Calculated properties

Within r²SCAN, the 193Ir Mössbauer spectrum of CrMn2Ir (P4/mmm) is found to have an electric quadrupole splitting at the iridium nucleus of 1.92 mm/s, an electric field gradient Vzz at Ir of 12.5 ×10²¹ V/m² and a quadrupole asymmetry parameter for iridium of 0.00.
The 197Au Mössbauer spectrum of Sr3AgAu2 (Cmmm) was studied in r²SCAN, where its electric quadrupole splitting at the gold nucleus equals -0.19 mm/s, its electric field gradient Vzz at Au equals -1.74 ×10²¹ V/m² and its quadrupole asymmetry parameter for gold equals 0.17.
Within r2SCAN+U, CaV4O10 (Pmm2) is found to have an AFM ordering temperature (TN) of 5.8 K.
MnCr2Te6 (C2/m) was studied in r2SCAN + spin-orbit coupling, where its orbital moment of Mn with magnetisation in the [0.44 0 1] direction equals 0.058 μ_B, its orbital moment of Cr with magnetisation in the [0.44 0 1] direction equals 0.014 μ_B and its orbital magnetic moment of chromium with spins along the b axis equals 0.010 μ_B.
Within r2SCAN + spin-orbit coupling, La3CuGeS7 (P63) is found to have an intrinsic carrier density at 900 K of 1.2e+15 cm⁻³.
Within r²SCAN, SrYAuS3 (P21/m) is found to have an electric field gradient Vzz at Au of 26.9 ×10²¹ V/m², a quadrupole asymmetry parameter for gold of 0.12, a magnitude of e²qQ/h at the Au site of 356 MHz and an Au NQR frequency ν_NQR (highest line) of 178 MHz.
A Pt atom occupying a Zn lattice site (Pt_{Zn}) in ZnInGaO4 (R3m) was studied in r2SCAN with HSE06 band edges, where its 0–0 transition energy for electron capture starting from charge state +2 equals 1.59 eV, its dFC (electron capture, initial charge state +2) equals 0.99 eV, its avg. phonon energy (e⁻ capture at q = +2) equals 52 meV and its classical CC-diagram barrier to nonradiative electron trapping by a defect of charge +2 equals 0.09 eV.
Within r²SCAN, the Ca–P antisite pair in CaP (P-62m) (charge: 0) (remark: ends as another defect, in which an exchanged atom lies far from the site that it was given) is found to have a total energy change on exchanging the positions of two nearby atoms of 7.00 eV.